Calculated properties

| Compound | Space group | Method | Lowest optical-branch frequency at the BZ center (negative for an imaginary mode) [cm-1] | Direction-averaged optical dielectric constant | Static refractive index n(0) averaged over directions | Birefringence Δn (ne − no) |
|---|---|---|---|---|---|---|
| BeZn2SSe2 | P3m1 | GGA-PBEsol | 50.14 | 6.582 | 2.566 | 0.005 |